Calculated properties

r2SCAN+rVV10//rev-vdW-DF2 predicts that the dissociation of adsorbed cyclo[C(CH2CH3)(SiI)CHCHCHCH] into adsorbed EtCp and SiI on the Si-terminated (111) surface of CoSi2 (remark: not checked against measurements) has a reaction energy for separately adsorbed reactants and products of -0.51 eV.

RPBE//rev-vdW-DF2 gives the reaction of adsorbed AlH(CH3)2 with adsorbed TiI4 to give adsorbed AlH(CH3)2I and adsorbed TiI3 on Al-terminated γ-TiAl(110) (remark: this method puts whole depositions too far uphill; may include the slab's own magnetism; an adsorbed state has a lower form, perhaps behind a barrier; an adsorbate has partly split) a reaction energy for separately adsorbed reactants and products of -0.78 eV.

ωB97M-V//r2SCAN+rVV10 predicts that CF/monolayer MoS2, freestanding (intact molecule, surface coverage 0.72 nm^-2) (remark: not checked against measurements) has an E_ads (negative for stable adsorption) of 0.00 eV.

rev-vdW-DF2//r2SCAN+rVV10 predicts that the reaction HfCpCl3 → Hf(C5H5)Cl2* + Cl* (HfCpCl3 = trichloro(cyclopentadienyl)hafnium) at a full inhibitor layer of (dimethylamino)trimethylsilane (bound by SiMe3(NMe2) → SiC5H14N* + ½ H2; 1.9 per nm²) on clean (0001) facet of Ru (supercell area of 1.57 nm²) (remark: not checked against measurements; the inhibitors move aside, over an unknown barrier) has a reaction energy before product desorption, relative to the separated reactants of -0.91 eV.

RPBE//rev-vdW-DF2 predicts that the surface reaction CHNH* → HCN* + H* on the Si-terminated PtSi(011) surface (axes b < a < c) has an Ea from the adsorbed reactant of 1.19 eV.

r2SCAN + T-matrix and Boltzmann transport predicts that Al-site As (As_Al) in zinc blende aluminum phosphide (defect charge q = 0, n_def = 1 × 10^20 cm^-3, T = 300 K, RTA solution) (remark: this method missed its lab check) has an upper cutoff frequency for 50% of the cumulative phonon thermal conductivity of 3.7 THz and a mean free path below which phonons carry 50% of the heat of 59 nm.

DFT (r2SCAN) gives O bound to the Cu vacancy in copper dialuminide [No. 140] (Cu vacancy creation plus O insertion beside 4 Al, chemical potentials set by O2 gas and pure copper) (remark: not checked against measurements) an E_sol (no ZPE) of -2.99 eV and a dissolution energy including zero-point vibrational energy of -2.97 eV.

r2SCAN-D4//ωB97X-D3(BJ) predicts that gaseous SnCp(OH) (name: (cyclopentadienyl)(hydroxo)tin) (remark: not checked against measurements) has a VIE of 8.42 eV, an AIE of 7.99 eV, a vertical electron affinity (VEA) of 0.11 eV, an adiabatic electron affinity including structural rearrangement of the anion of 0.59 eV and a VDE of the rearranged anion of 1.29 eV.

ωB97M-V//ωB97X-D3(BJ) gives the gas-phase dissociation NiF(acac)⁻ → NiF⁻ + acac (acac: acetylacetonato) (remark: not checked against measurements; a ground state's spin is unsure; an electronic state is unsure) a reaction energy for dissociation at 0 K of 4.15 eV.

DFT (r2SCAN) gives Al-terminated θ-CuAl2(110) under a thin melt-quenched SiO2 layer (layer of 39 atoms per nm², mean of 2 samples, cut with its top layer 1.35 Å above the next (Al) layer, termination variant 1, 163 Å² surface cell) (remark: a learned potential made the layer) a mean interatomic distance of bonded Al–O pairs linking added atoms and substrate of 1.83 angstrom and a mean interatomic distance of bonded Al–Si pairs linking added atoms and substrate of 2.58 angstrom.

hybrid DFT (HSE06) predicts that a Sn–Si defect pair (Sn_Si–Si_i) in silicon-I (charge +1, spin 1/2, about Cs symmetry, nucleus: Sn with 5 Si at 2.52 to 2.68 Å, part of the defect, 2.68 Å from the atom with the most spin) (remark: this charge is never the stable one) has a net spin within the atom's Voronoi cell of 0.015 electrons, a PAW-sphere p spin population of the atom of -0.005 electrons, a Nd↑ − Nd↓ in the atom's PAW sphere of 0.008 electrons and a f-orbital spin population in the atom's PAW sphere of 0.001 electrons.

HSE06 on r2SCAN+rVV10 geometries predicts that wurtzite AlN alloyed with Sc at 41.7% of cation sites, where Sc-containing and Sc-free basal cation planes alternate (stress: 0, cell: Al28Sc20N48, polarization switching: homogeneous, path: via layered hexagonal) (remark: not checked against measurements) has a barrier height for polarization switching of 77.0 meV per formula unit.

HSE06 on r2SCAN geometries predicts that a Ga atom (bonded to 4 O at 1.82 to 1.88 Å) in low-density non-crystalline InGaZnO4 (mass density 5.24 g/cm³) (defect-free, melt-quenched sample 6) (remark: such values missed their lab check; a learned potential made the glass) has a ⁷¹Ga quadrupole coupling C_Q (eQV_zz/h) of 12.0 MHz.

LAK on r2SCAN geometries gives a Ga atom (bonded to 4 O; 2.91 Å from the defect) at interstitial H (charge -1; as H on metal; nearest metals Ga at 1.5 Å, Ga at 2.9 Å, Ga at 2.9 Å, Ga at 3.0 Å and Ga at 3.0 Å) in glassy Ga2O3 (remark: such values missed their lab check; a learned potential made the glass; usually not the lowest form at this charge; includes a lasting rearrangement of the glass) a ⁷¹Ga quadrupole coupling C_Q (eQV_zz/h) of -17.2 MHz.

r2SCAN-D4//ωB97X-D3(BJ) predicts that the gas-phase dissociative electron attachment e⁻ + HfCpF2 → HfCpF⁻ + F (remark: not checked against measurements) has a thermochemical onset at 0 K of 6.38 eV.

r2SCAN-D4//PBE0-D3(BJ) gives the gas-phase reaction Ge(dmamp)2 + NH3 → Ge(NH2)(dmamp) + Hdmamp (dmamp: 1-dimethylamino-2-methyl-2-propoxo) (remark: not checked against measurements) a reaction enthalpy ΔHr at T = 298 K of 65.2 kJ mol⁻¹.